Simulation summary

AuCoS2 (R-3m) was studied in r2SCAN, where its cell volume per atom equals 16.8 Å³ per atom.
Within HSE06, Zn_In (site 1 of 2) in In2PbBr6 (R3, No. 146) (sublattice concentration 1/8) is found to have a computed max. energy gap near EF of 2.320 eV, a computed HOMO-LUMO energy gap ΔEHL of 0.000 eV, a net spin magnetisation per cell of 1 Bohr magnetons and a largest local spin magnetic moment μ_spin of 0.134 Bohr magnetons.
the (11-20) BaMgZn2Ga2 surface (P-3m1, No. 164) (film 4.4 angstroms in thickness) was studied in r2SCAN, where its D(E) averaged from about 0.2 eV below to about 0.2 eV above EF equals 0.385 states/eV per atom.
Ni_Rh (site 2 of 2) in Rh3In (I4/mmm, No. 139) (16.7% Ni-doped) was studied in PBEsol, where its D(E) averaged from about 0.4 eV below to about 0.4 eV above EF equals 1.108 states/eV per atom, its spin polarisation near the Fermi level equals 0.42 %, its net spin magnetisation per cell equals 0.609 Bohr magnetons and its largest local spin magnetic moment μ_spin equals 0.190 Bohr magnetons.
La2Pt2Si3Ge (Amm2) was studied in PET-MAD-S 1.6 (machine-learned potential), where its cell volume per atom equals 20.0 Å³ per atom.
Ag15HgAl8 (C2/m, No. 12) was studied in r2SCAN+D4, where its D(E) averaged from about 0.4 eV below to about 0.4 eV above EF equals 0.239 states/eV per atom.
A thin film exposing the (001) face of LaPtGa2 (with a thickness of about 9 Å, orientation given in the ordered crystal's own axes) was studied in HSE06, where its D(E) averaged from about 0.2 eV below to about 0.2 eV above EF equals 0.760 states/eV per atom.
Within HSE12, the (110) ordered PdIn0.75Al0.25 surface (P4/mmm, No. 123) (film 11.1 angstroms in thickness) (remark: doubtful) is found to have a work function Φ of 4.61 eV.
Cu2Ge3O8 (C2/m, No. 12) was studied in PBEsol (remark: not the ground state), where its net spin moment equals 0.15 μB/atom.
Within LDA, the (110) Y2RhPd surface (Fm-3m, No. 225) (film 9.7 angstroms in thickness) is found to have a work function Φ of 3.64 eV.
Within PBEsol, neutral Vac_Te (site 5 of 5) in La4SbTe7 (P-4m2, No. 115) (pure-element reservoirs, 24-atom supercell) is found to have a formation energy of 3.37 eV.
Au_Ru in Nb6RuIn (Pm-3, No. 200) (sublattice concentration 1/4) was studied in HSE06, where its ΔE_sub equals 0.85 eV.
Within HSE06, ZnIn2TiO6 (R3) is found to have a computed max. energy gap near EF of 3.994 eV and a computed HOMO-LUMO energy gap ΔEHL of 3.994 eV.
Within MS-B86bl, Ta_Ti (12-fold site) in Ti5Co2 (P-1, No. 2) (sublattice concentration 1/20) (remark: doubtful: it includes the strain energy of another functional's geometry) is found to have a ΔE_sub of 0.44 eV.
Neutral Vac_Br in Cs2MoBr6 (Fm-3m, No. 225) (36 atoms/cell) was studied in HSE06, where its net spin magnetisation per cell equals 9 Bohr magnetons and its largest local spin magnetic moment μ_spin equals 2.227 Bohr magnetons.
Within r2SCAN, Cd_Al in NbCo3Al2 (P4/mmm, No. 123) (sublattice concentration 1/8) is found to have a D(E) averaged from about 0.4 eV below to about 0.4 eV above EF of 0.607 states/eV per atom.
Within PET-OMat-S (machine-learned potential), Sc4Rh8Zn2InGe (C2/m, No. 12) is found to have a vt (polycrystal) of 2.804 km s⁻¹ and a ΘD (elastic) of 373.5 K.
GeSi6C (R3m, No. 160) was studied in PBEsol, where its cell volume per atom equals 18.0 Å³ per atom.
the (010) BaZnO2 surface (Pna21, No. 33) (film 3.7 angstroms in thickness) was studied in PBEsol, where its VBM depth below vacuum equals 3.65 eV.
K3NbSe2Te2 (Fmm2, No. 42) was studied in WC, where its effective mass of electrons equals 0.95 m0.
the (11-20) NbPtCu surface (P-6m2, No. 187) (film 4.3 angstroms in thickness) was studied in r2SCAN, where its work function Φ equals 4.85 eV.
The (100) surface of Mg5LaY2 (I4/mmm) (10.6 Å film) was studied in HISS (remark: doubtful: it includes the strain energy of another functional's geometry), where its E_surf equals 1.00 J m⁻².
Within r2SCAN, neutral Vac_Sn (site 2 of 2) in Sn2Si6C7Ge (Cm, No. 8) (32 atoms/cell) is found to have a D(E) averaged from about 0.4 eV below to about 0.4 eV above EF of 0.160 states/eV per atom.
Within r2SCAN, the (010) InGaAsSb surface (Cm, No. 8) (film 4.3 angstroms in thickness) is found to have an E_surf of 0.41 J m⁻².
A neutral C vacancy (next to 3 Hf and 3 V) in Hf5VC2N4 (P3m1) (48-atom cell) was studied in r2SCAN+rVV10 (remark: doubtful: the cells may be in different spin or electronic states, so their differences needn't come from the stated change), where its D(E) averaged from about 0.4 eV below to about 0.4 eV above EF equals 0.289 states/eV per atom.
Within EAM (force field), the (110) surface of CoPtCu2 (P4mm) (3.8 Å film) is found to have an E_surf of 2.18 J m⁻².
Within N12, the (110) Hf3RhCo2 surface (P4/mmm, No. 123) (film 8.9 angstroms in thickness) is found to have a computed Eg of 0.00 eV.
ScTi7Ni4 (Imma, No. 74) (intermediate pair configuration) was studied in HSE06, where its D(E) averaged from about 0.4 eV below to about 0.4 eV above EF equals 0.572 states/eV per atom.
Within SevenNet-0 (machine-learned potential), the (100) surface of CaBi2F8 (I4/mmm) (8.4 Å film) is found to have an E_surf of 0.38 J m⁻².
RuAgF6 (R-3, No. 148) was studied in TASK, where its largest local spin magnetic moment μ_spin equals 2.211 Bohr magnetons.
the (11-20) Zn2WMoN4 surface (P-6m2, No. 187) (film 7.2 angstroms in thickness) was studied in TM, where its computed Eg equals 0.00 eV.
Within PET-OMat-S (machine-learned potential), Pt5In2Ga (Pbam, No. 55) is found to have a Hill-averaged shear modulus GH of 46.12 GPa, a VRH Young's modulus of 126.7 GPa, a highest Γ-point phonon frequency of the simulation cell of 199.4 cm⁻¹, an excess enthalpy over a mechanical mixture of Pbam Pt5Ga3 and Pbam Pt5In3 of -5.682 meV per atom, a Hill-averaged Poisson ratio of 0.374 and a polycrystalline longitudinal elastic wave velocity vl of 3.798 km s⁻¹.